Sn2Si2CGe3 (space group Amm2), uniaxial [001] strain of -4.5% by DFT-r2SCAN => unit-cell edge length a 3.920 Å, b 8.034 Å, lattice parameter c 10.76 Å, calculated density 5.132 g cm⁻³, mean nearest-neighbor separation 2.277 Å, shortest Ge–neighbor distance in the first coordination shell 2.337 Å
RaCaSe2 (space group R-3m) by DFT-PBEsol => second-order elastic constant C33 73.01 GPa, second-order elastic constant C44 33.65 GPa, νH 0.261, longitudinal wave velocity of the polycrystalline aggregate 3.676 km/s, transverse wave speed cT in a polycrystalline solid 2.091 km/s, Debye temperature (elastic) 219.3 K
RhCuAl2 (space group Fm-3m) by PET-OMat-S (machine-learned potential) => V/N 13.5 Å³ per atom
HfRh2Zn (space group P4/mmm) by r²SCAN+SOC => DOS within ~0.2 eV of EF 0.140 states/eV per atom
NbTe2 (space group R3m) by rVV10 => frequency of the lowest Γ-point optical mode (negative values denote imaginary frequencies) 92.44 cm⁻¹
ReAlPb (space group I4mm) by PET-OMat-S (machine-learned potential) => G_Hill 80.58 GPa, VRH Young's modulus 196.0 GPa, second-order elastic constant C11 243.4 GPa, second-order elastic constant C12 92.86 GPa, second-order elastic constant C13 62.24 GPa, second-order elastic constant C33 152.0 GPa
Zr4Ag4AlGa3 (space group Imm2) by DFT-r2SCAN => DOS within ~0.4 eV of EF 0.583 states/eV per atom, maximum zone-centre phonon frequency ω_max of the modelled cell 317.7 cm⁻¹
Al2S2IBr (space group Cm) by rVV10 => bulk elastic modulus 18 GPa
Mg2BeS3 (space group Cc), +4.5% [010]/[001] shear strain by DFT-HSE06 => calculated minimum vertical band gap 4.626 eV
Ba6ZrSe5O3 (space group Fmm2) by DFT (LDA) => hole effective mass mh* harmonically averaged over directions 1.345 m₀
Ti2NiAu (space group P4mm), (100) biaxial strain, ε = +2.4% by DFT (LDA) => DOS within ~0.2 eV of EF 0.735 states/eV per atom, average vF 2.995 10⁵ m/s, E_strained − E_unstrained 8.920 meV atom⁻¹, average in-plane stress (tensile positive) 4.299 GPa
Hf2ZrN2 (space group R3m) by DFT-r2SCAN => formation energy -1.53 eV atom⁻¹